DFT results

formula, space group, functional, bulk modulus B [GPa], expt.
PbFCl-type LaSeF, -, r²SCAN, 88, -
V2Pt3, I4/mmm, PBEsol, 270, -
ZnInAsTe, "Pmm2, orthorhombic", r2SCAN+rVV10, 55, -
bixbyite Y₂O₃, -, r2SCAN+U+rVV10, 152, bulk modulus = 145 GPa
Sr₂Pd₃In, "R-3m, rhombohedral", r2SCAN+rVV10, 80, -
Tb₂PbTe, "I4₁/amd, tetragonal", r2SCAN+rVV10, 62, -
MnGa₁₄AlO₂₄, "P1, triclinic", r²SCAN, 181, -
Ta₈W, "I4/mmm, tetragonal", PBEsol, 219, -
Bi2Nb3S6, P63/mcm, r2SCAN+rVV10, 76, -
Ba₇Sr₈TaO₄(O₂)₁₄, "P1, triclinic", r²SCAN, 67, -
La2IrO6, P21/c, PBEsol, 80, -
ZrOs, "Pm-3m, cubic", r²SCAN, 219, -
Rb24Pb7AsF48, P1, r²SCAN, 25, -
Zr₆Ru₇Al₁₆, "Fm-3m, cubic", r²SCAN, 158, -
LaAuBi₂, "P4/nmm, tetragonal", r²SCAN, 63, -
ScMoN₂, "R-3m, rhombohedral", r²SCAN, 256, -
K₂PbTe₂, "P2₁/c, monoclinic", r2SCAN+rVV10, 18, -
CrB-type HfAl, -, PBEsol, 123, -
CsAg₂InS₃, "P2₁/c, monoclinic", r2SCAN+rVV10, 39, -
LiAgGa2S4, I-4, r2SCAN+rVV10, 59, -
NaV₄O₈, "Cm, monoclinic", r2SCAN+U, 100, -
La2GeS, R-3m, r2SCAN+rVV10, 66, -
KAsO2NH, R-3, r²SCAN, 31, -
Pb₁₅RhTe₂₄, "P1, triclinic", r2SCAN+rVV10, 25, -